formula	symmetry	system	method	remark	result
Rb2CrCl4	I4/mmm	-	HSE06	doubtful: it includes the strain energy of another functional's geometry	formation energy -1.83 eV per atom
Hf3Te2	I4/mmm	sulfur incorporated on the tellurium sublattice (S_Te), 10% S	HSE06+D3(BJ)	-	DOS within ~0.4 eV of E_F 0.360 states/eV per atom
Ca2GaSi(010) slab	Amm2	8.8 Å film	vdW-DF3-opt1	-	calculated VBM–CBM gap 0.00 eV
Ge5Si(10-10) slab	P-62m	11.9 Å film, hydrogen-capped	HSE06	-	calculated E_g (direct) 1.795 eV; surface energy referenced to the bulk and molecular H2 0.306 J/m^2
Sc4C2F3	P-3m1	sheet, 1 layer	LDA	doubtful: it includes the strain energy of another functional's geometry	formation energy -2.25 eV per atom
SrPtAgGa2	Cmme	gold incorporated on the silver sublattice (Au_Ag), 1 in 6	PET-OMat-S (machine-learned potential)	-	substitutional energy -0.69 eV
Zn25Fe2Se27	I-4m2	middle pair	HISS	-	calculated largest gap near E_F 2.820 eV; calculated energy of the lowest unoccupied state relative to the highest occupied state 2.820 eV; total spin moment per cell 8 μB; highest spin magnetic moment among all atomic sites 3.586 μB
Hf15NbRh4Zn4	I4mm	-	GAM	-	DOS within ~0.4 eV of E_F 0.671 states/eV per atom